Computed values

[r2SCAN+U] NaNiP3O9 in R3, no. 146: net magnetic moment = 0.1 μB per atom